BaPbZrSnO6 (space group P4mm) by SevenNet-0 (machine-learned potential) => ΔH_f -2.3 eV per atom
WGeSi (space group #43) by rSCAN (remark: doubtful: it includes the strain energy of another functional's geometry) => ΔH_f 0.1 eV per atom
VReS3Te (space group #156) by PBE+D3(BJ) => ΔH_f -0.6 eV per atom
ε-NbN (space group #194), started as P63/mmc by PBEsol (remark: doubtful: it includes the strain energy of another functional's geometry) => ΔH_f -1.2 eV per atom; vs lab value: NbN (phase not stated): formation enthalpy = -56.2 kcal/mol (298 K)
SnZnAu2Te4 (space group #121) by PBEsol => ΔH_f -0.1 eV per atom
FeSrRbO3 (space group #64) by PBE+U => ΔH_f -2.2 eV per atom
PbSrZr2O6 (space group Amm2) by PBE => ΔH_f -2.9 eV per atom
RhCo2Al3 (space group P-3m1) by SevenNet-l3i5 (machine-learned potential) => ΔH_f -0.8 eV per atom
BiSbSeTe2, two-dimensional crystal by PBE+D3(BJ) (remark: doubtful: it includes the strain energy of another functional's geometry) => ΔH_f -0.1 eV per atom
TiCu2Li2S4 (space group #121) by PBE => ΔH_f -0.9 eV per atom
RbCoAs3O9 (space group P1) by PBE+U => ΔH_f -1.7 eV per atom
Mn2Sr2Ba2O7 (space group #14) by PBE+U => ΔH_f -2.7 eV per atom
Co2AuLiO4 (space group #12) by RPBE => ΔH_f -0.9 eV per atom
Sc2Ba3O5F2 (space group #139) by SevenNet-0 (machine-learned potential) => ΔH_f -3.4 eV per atom
Al2SbAs (space group #46) by LDA (remark: doubtful: it includes the strain energy of another functional's geometry) => ΔH_f -0.3 eV per atom
LiInO (space group #123) by RPBE => ΔH_f -1.1 eV per atom
SnCd3Ga2O8 (space group #8) by PBEsol => ΔH_f -1.4 eV per atom
MoTiS5 (space group #6) by PBE => ΔH_f -0.4 eV per atom
HgPbTe2 (space group #160) by r2SCAN+D3(BJ) (remark: doubtful: it includes the strain energy of another functional's geometry) => ΔH_f -0.2 eV per atom
ZrNbN2 (space group P4/mmm) by PBEsol => ΔH_f -1.6 eV per atom
Ag2CoAl (space group Fm-3m) by r2SCAN+rVV10 (remark: doubtful: it includes the strain energy of another functional's geometry) => ΔH_f 0.2 eV per atom
MnNi3 (space group P4/mmm) by r2SCAN (remark: not the ground state; doubtful: it includes the strain energy of another functional's geometry) => ΔH_f 0.0 eV per atom
Zr2LaNaO6 (space group #225) by LDA => ΔH_f -3.4 eV per atom
Sn2ZrTe6, two-dimensional crystal by LDA => ΔH_f -0.2 eV per atom